{"formula": "(001) CuCdAlTe3 surface", "sg": "C222, no. 21", "xc": "r2SCAN", "VBM depth below vacuum [eV]": 5.02}